{"formula": "bare β-Si3N4(0001)", "case": "etch step SOCl2(g) → Cl (on 1 Si) + SOCl (on 1 N and 1 Si) (SOCl2 breaking its S-Cl bond), 1.50 nm² cell", "xc": "r2SCAN+rVV10", "remark": "a lower product lies off this path; the surface is metastable, as it has a lower form", "outward dipole moment of the cell with the products adsorbed, relative to the unreacted surface [e Å]": 0.18}
{"formula": "α-cristobalite SiO2(101) surface with 4.9 single silanols/nm²", "case": "etch step (*NH)2(*O)SiF + HF(g) + NH3(g) → (*NH)2SiF2 + *OH + NH3(g) (HF breaking the Si-O back bond, with NH3 as the proton's relay; NH in place of two of the site's O neighbours), 1.63 nm² cell", "xc": "r2SCAN+rVV10", "outward surface dipole change per cell from before to after the step, with any gas-phase product removed [e Å]": 0.06}
{"formula": "GaN(10-10) surface with one NH2 on every surface Ga atom and one H on every surface N atom", "case": "etch step *Ga + *NH2 + HF(g) + HF(g) → *Ga-F + HF(g) + NH3(g) (HF turning NH2 into NH3, with a second HF as the proton's relay), 0.99 nm² cell", "xc": "r2SCAN+rVV10", "remark": "the saddle covers only a later part of the step; the saddle covers only part of the step", "dipole change Δμ per cell along the outward surface normal (TS minus starting surface) [e Å]": -0.16}
{"formula": "dimerized Si0.5Ge0.5(100)-(2×1) with all dimer atoms singly capped by hydrogen", "case": "etch step (*GeH)(*Si)2SiH + H(g) → (*GeH)(*Si)SiH2 + *Si• (H• breaking the Si-Si back bond), at a site with one Si that starts bonded to H at 1.49, Si at 2.35, Si at 2.36 and Ge at 2.46 Å, whose 2.36 Å bond breaks, 1.22 nm² cell", "xc": "r2SCAN+rVV10", "remark": "one random arrangement of the alloy", "outward dipole moment of the cell with the products adsorbed, relative to the unreacted surface [e Å]": -0.03}